First-principles data

1. amorphous SiO2 with 4.1 OH groups per square nanometer, reaction O-H* + O-Cu(acac)* → (O)2Cu* + Hacac (later ligand exchange; following O-H* + Cu(acac)2 → O-Cu(acac)* + Hacac; the grafted Cu is bonded to one O and one OH of the surface), surface cell area 1.45 nm²: r2SCAN+rVV10 (remark: may be largely strain; one patch of a glass that a learned potential made) formed Cu-O bond length in the final state (FS) 1.82 Å
2. hydroxylated monoclinic HfO2(-111) surface with terminal and bridging OH densities of 2.3 and 2.3 nm⁻², respectively, reaction O-H* + Cu(acac)2 → O-Cu(acac)* + Hacac (first ligand exchange), surface cell area 1.31 nm²: r2SCAN+rVV10 formed Cu-O bond length in the final state (FS) 1.87 Å